Simulation summary

[HSE06] beta-Ga2O3 [C2/m], sulfur atom occupying an oxygen lattice site complexed with an oxygen-site vacancy (S_O–V_O), global-minimum configuration found for each charge state (remark: not checked against measurements): V_rel (q = 0) = 6.9 Å^3, biaxial strain coefficient of the formation energy, (001) plane, tensile strain positive, charge state q = 0 = -2 meV/%, strain derivative of the defect formation energy under uniaxial tension along [100], charge state 0 = -28 meV/%
[PBE0-D3(BJ)/SMD//B3LYP-D4] the aqueous oxidation of the Si-P bond of SiH2(OH)-PH2 (a cluster model of phosphorus-doped silicon) by H2SO5, 3 further explicit waters, etchant at 1 mol/L, its parts already together, an alternative to the lowest path found, multistep oxidation (remark: this method missed its lab check): ΔG‡ at 25 °C (maximum rise in G from the reactants or any prior minimum) = 67.8 kJ/mol